We ran rev-vdW-DF2 on orthorhombic Zr$_4$N$_4$BrClI$_2$ in Fmm2 and found that its formation enthalpy is -1.8 eV atom⁻¹.